Simulation summary

formula	symmetry	case	theory	remark	result
amorphous SiO2 with 4.1 OH per nm²	-	band of the Si-O stretch of OH bonded to Si (the lower in wavenumber of 2 such; one mode per cell) at the reacting site before the step O-H* + O-SiH3* → (O)2SiH2* + H2 (earlier: SiH3(NiPr2) binds at O-H and loses NiPr2 as HNiPr2), 1.5 nm² cell	rev-vdW-DF2	not checked against measurements; one small patch, and a learned potential made the glass	integrated IR absorption intensity per cell, polarised along the surface normal 13 km/mol
amorphous In-Ga oxide (In:Ga = 1:5)	-	O atom (bonded to 1 In and 2 Ga; 3.32 Å from the defect) at an O vacancy (charge +2; the missing O was bonded to 3 Ga; nearest metals Ga at 1.9 Å, Ga at 1.9 Å, Ga at 2.0 Å, Ga at 3.5 Å and Ga at 3.6 Å)	DFT-r2SCAN	not checked against measurements; a learned potential made the glass; without the cell's charged background, about 0.2 eV higher per unit of positive charge; with the core hole its sign may differ	initial-state oxygen 1s core-electron binding energy minus its mean value in the film without defects -0.34 eV; ΔE_B(O 1s, initial state) with respect to the same site in the defect-free cell -0.09 eV
bare β-Ga2O3(010)	-	F atom (in F5W; bonded to W; F-W 1.87 Å; one of 2 alike) of reacted WF6 (split into F5W (on Ga and O) and F (on Ga)), coverage 0.73 per nm²	HSE06 ΔSCF on r²SCAN+rVV10 geometries	its lab check passed, but had no case like this; the surface is metastable, as it has a lower form; other products may be lower	F 1s binding energy (referenced to the vacuum level of the adsorbate-free surface, calibrated to one measured line) 691.13 eV
a-InZnO (In:Zn = 1:5)	-	Zn atom (bonded to 4 O; 2.54 Å from the defect) at interstitial H (charge -1; as a hydroxyl; nearest metals Zn at 2.4 Å, Zn at 2.5 Å, Zn at 2.7 Å, Zn at 2.8 Å and In at 2.8 Å)	HSE06 on r²SCAN geometries	such values missed their lab check; a learned potential made the glass; it may ionize in a larger cell; metals trap two of the electrons, and in HSE06 such forms are almost never as stable as charge +1; includes a lasting rearrangement of the glass	⁶⁷Zn quadrupolar coupling constant C_Q 33.3 MHz
amorphous mixed oxide of indium, gallium and zinc in the atomic proportions 2:1:1	-	O atom (bonded to 3 In and 1 Zn at 1.99 to 2.31 Å), defect-free, melt-quenched sample 8	DFT-r2SCAN	such values missed their lab check; a learned potential made the glass	C_Q (e²qQ/h) of ¹⁷O -3.10 MHz; EFG tensor asymmetry 0.82
self-trapped holes (a peroxide at charge +2) in amorphous In-Zn oxide (In:Zn = 5:1)	-	average of sites at the valence band top, E_F set to the conduction band minimum, perfect film as the energy zero	HISS	a learned potential made the glass; not checked against measurements, and a related check on crystals missed	formation energy at charge +2 2.71 eV
Si(OSiH3)2(SiH3)-H cluster (model of silicon's native oxide) with its Si-H bond oxidized by H2O2 and NH3 in aqueous solution	-	3 extra explicit H2O, preassociated etchant at 1 mol/L, multistep oxidation	ωB97M-V/SMD//B3LYP-D4	this method missed its lab check	electronic energy change on forming the reactant complex from the isolated reactants -30.9 kJ mol⁻¹; ΔE_el(separated reactants → TS1, Si–O formation + H transfer) -18.3 kJ mol⁻¹; E_el(adduct intermediate) − E_el(separated reactants) -53.0 kJ mol⁻¹; electronic energy of the product complex relative to the isolated reactants -507.5 kJ mol⁻¹
the gas-phase dissociative electron attachment e⁻ + S(OEt)2 → S(OEt) + OEt⁻	-	-	ωB97M-V//ωB97X-D3(BJ)	not checked against measurements	thermodynamic energy threshold E_thr at 0 K 1.13 eV
bare hexagonal La2O3(0001)	-	ordered monolayer of the thiol C6H6S (R-SH → RS* + H*, R = phenyl, H* on a surface anion), 2.99 molecules per nm², 2 per cell	rev-vdW-DF2	includes a rearrangement of the surface	mean number of adsorbate–substrate bonds 3 per molecule; average adsorbate–substrate bond length d(S–La) 3.17 Å; distance from the adsorbed molecule's C to the surface La it is bonded to 3.36 Å
chlorinated rutile TiO2(110), with 2.6 terminal Cl and 2.6 bridging Cl per nm²	-	S atom (bonded to H and C, and to Ti of the surface; donating an H bond to O) of intact adsorbed EtSH, at a coverage of 0.87/nm²	r²SCAN ΔSCF on r²SCAN+rVV10 geometries	not checked against measurements	S 2p3/2 CLS (ref. S bonded to H and C in EtSH gas) 0.20 eV; initial-state part of the S 2p3/2 shift (relative to S bonded to H and C in gaseous EtSH) 2.18 eV; final-state (screening) part of the S 2p3/2 shift (relative to S bonded to H and C in gaseous EtSH) -1.98 eV
HfSiO4	I41/amd	B on Si's site next to F on O's site, charge -1, spin 1/2, about Cs symmetry, nucleus: Hf with 7 O at 2.09 to 2.32 Å and 1 F at 2.18 Å, 3.39 Å from the atom with the most spin	PBEsol on HSE06 geometries	this charge is never the stable one; the isotropic part lacks core polarization	¹⁷⁷Hf isotropic hyperfine parameter a_iso 30.7 MHz; ¹⁷⁷Hf anisotropic hyperfine parameter b (A∥ = a + 2b) 1.46 MHz
a 6-layer stack of WSe2 in AbA CaC BcB CaC AbA BcB stacking	-	sites lettered from the bottom, anions in capitals	rev-vdW-DF2	not checked against measurements; sensitive to the choice of valence shells	areal binding energy per interlayer interface 22.49 meV/Å²
the gas-phase silylation SiH3N(CH3)2 + Si2Cl6 → CH3N(CH3)SiH2SiCl3 + SiHCl3	-	-	transition-state theory with Eckart tunneling on PW6B95-D3(BJ)//ωB97X-D3(BJ)	not checked against measurements	log10 k at 100 °C (high-pressure limit, k in cm³ molecule⁻¹ s⁻¹) -41.8; log10 k at 200 °C (high-pressure limit, k in cm³ molecule⁻¹ s⁻¹) -36.3; log10 k at 300 °C (high-pressure limit, k in cm³ molecule⁻¹ s⁻¹) -32.6; log10 k at 400 °C (high-pressure limit, k in cm³ molecule⁻¹ s⁻¹) -30.0
reaction Sc(Me-amd)Cp2* → Sc(CH3NC(CH3)NCH2)Cp2* + H* on Al/Sc-terminated Al3Sc(111) precovered with 6.9 H per nm²	-	2.03 nm² cell, Me-amd: N,N'-dimethylacetamidinate	rev-vdW-DF2	this method missed its lab check on clean surfaces' barriers; the search may have missed a lower arrangement of the layer	activation barrier relative to the adsorbed reactant 1.34 eV; TS energy vs. gas-phase reactant 0.42 eV; transition-state energy relative to that on the clean surface, both referenced to the gas phase 0.41 eV
gas-phase dissociative electron attachment e⁻ + PdF(acac) → Pd(acac) + F⁻	-	acac: acetylacetonato	ωB97M-V//ωB97X-D3(BJ)	not checked against measurements	thermodynamic energy threshold E_thr at 0 K 0.09 eV
ZrC	Fm-3m	Mo migration by the vacancy mechanism, on Zr's site, paired with a vacancy of Zr	optB86b-vdW on r²SCAN geometries	the same calculation in r2SCAN missed its lab check; a lower path may be missing	Q at fixed vacancy concentration 4.88 eV
N on O's site with added H near the interface of amorphous Al2O3 on amorphous InGaZnO4	-	0.2 Å into the amorphous InGaZnO4 from interface 1	DFT-r2SCAN	one site in one model; includes a wider rearrangement of the stack; its depth differs with its charge; the passivant doesn't stay bonded at the defect; not checked against measurements	binding energy of H relative to a free H atom (positive if bound), charge state +5 before and after binding 3.24 eV; binding energy of H relative to a free H atom (positive if bound), charge state +4 before and after binding 3.87 eV
interstitial H atom beneath the Ru(10-11) surface	-	weakest-bound of 7 H_ads per cell (10.6 nm⁻²) taken to its lowest-energy H_sub site ≤ 2.15 Å deep, the rest remaining H_ads	rev-vdW-DF2	-	lowest of the three vibrational frequencies of H (host atoms fixed) 885 cm^-1; second lowest of the three H normal-mode frequencies in a rigid host 970 cm^-1; highest of the three vibrational frequencies of H (host atoms fixed) 1049 cm^-1
the reaction Al(C2H5)3Cl* → Al(C2H5)2Cl* + C2H5* on Al-terminated NiAl(100)	-	-	RPBE//rev-vdW-DF2	this method puts whole depositions too far uphill	reaction energy relative to isolated adsorbed species, without coadsorbate interactions -0.85 eV
C_O-F complex near the a-SiO2/a-InGaZnO4 interface	-	within non-crystalline InGaZnO4, 4.0 Å from interface no. 1	DFT-HSE06	one site in one model	net magnetic moment (spin only) in charge state +5 0.00 μB
gaseous Sc(OH)2	-	name: dihydroxoscandium	G0W0@ωB97X-D3(BJ)//ωB97X-D3(BJ)	not checked against measurements	electron binding energy of occupied level 1, numbered downward from the highest with degenerate levels taken together 6.0 eV; electron binding energy of occupied level 2, numbered downward from the highest with degenerate levels taken together 11.4 eV; electron binding energy of occupied level 3, numbered downward from the highest with degenerate levels taken together 11.6 eV; electron binding energy of occupied level 4, numbered downward from the highest with degenerate levels taken together 15.6 eV; electron binding energy of occupied level 5, numbered downward from the highest with degenerate levels taken together 16.5 eV; electron binding energy of occupied level 6, numbered downward from the highest with degenerate levels taken together 29.4 eV
amorphous mixed oxide of indium, gallium and zinc in the atomic proportions 5:1:3	-	O atom (bonded to 4 In; 3.23 Å from the defect) at interstitial H (charge +1; as a hydroxyl; nearest metals In at 2.5 Å, Ga at 2.5 Å, Zn at 2.9 Å, In at 2.9 Å and In at 3.1 Å)	LAK on r²SCAN geometries	such values missed their lab check; a learned potential made the glass; includes a lasting rearrangement of the glass	C_Q (e²qQ/h) of ¹⁷O 2.74 MHz
amorphous mixed oxide of indium, gallium and zinc in the atomic proportions 4:1:1	-	O atom (bonded to 4 In; to 3 In without the defect; 3.79 Å from the defect) at interstitial H (charge +1; as a hydroxyl; nearest metals Zn at 2.3 Å, Ga at 2.5 Å, In at 2.6 Å, In at 3.4 Å and In at 3.4 Å)	DFT-r2SCAN	such values missed their lab check; a learned potential made the glass; includes a lasting rearrangement of the glass	C_Q (e²qQ/h) of ¹⁷O 1.80 MHz; EFG tensor asymmetry 0.37
otherwise clean Ge(001)-2×1	-	reaction SnH2* → SnH* + H* (decomposition of an adsorbed fragment; the group's H moves to a surface Ge atom that is two bonds from its site) bridging the two atoms of one dimer (Ge and Ge), 2.56 nm² cell	transition-state theory on rev-vdW-DF2//r²SCAN+rVV10	r2SCAN+rVV10 missed its lab check on barriers	lg(k/s⁻¹) at 300 °C 9.9; lg(k/s⁻¹) at 400 °C 10.2; lg(k/s⁻¹) at 500 °C 10.5